Calculated properties

Calculations on a Zn atom (bonded to 6 O; to 5 O without the defect; 2.77 Å from the defect) at interstitial H (charge -1; as a hydroxyl; nearest metals Zn at 2.5 Å, Zn at 2.6 Å, Ga at 2.7 Å, Zn at 2.8 Å and Ga at 3.2 Å) in amorphous phase of InGaZnO₄ (3 K/ps quench) with HSE06 on r²SCAN geometries (remark: such values missed their lab check; a learned potential made the glass; metals trap two of the electrons, and in HSE06 such forms are almost never as stable as charge +1; includes a lasting rearrangement of the glass) yield a QCC C_Q for Zn-67 of 10.1 MHz.
Calculations on a Zn atom (bonded to 4 O at 1.94 to 2.01 Å) in a-In–Ga–Zn–O with cation ratio In:Ga:Zn = 2:1:1 (defect-free, quenched sample 2) with HSE06 on r²SCAN geometries (remark: such values missed their lab check; a learned potential made the glass) yield a QCC C_Q for Zn-67 of 20.4 MHz.